DFT results

Within DD-RSH-CAM with spin-orbit coupling, hexagonal gallium(II) sulfide is found to have a calculated bandgap of 2.49 eV. As measured, it has a band gap of 2.5 eV.
HgZn3Se4 in Pmn21, orthorhombic was studied in HSE06, where its calculated bandgap equals 1.70 eV.
Within r2SCAN, for the best-conducting or the mean polarisation, RbK3Si8 in P6/mmm, hexagonal is found to have a lowest plasmon energy (best-conducting or mean polarization) of 1.92 eV.
Within r2SCAN, Ba3AgBi4O12 in I4/mmm is found to have an optical transmission window width above the lowest-energy plasmon of 0.00 eV, a spectral bandwidth of optical hyperbolicity of 0.00 eV, a C*_ab of 13, a CIELAB lightness of 38, an a* of -5 and a b* (yellowness/blueness) of -12.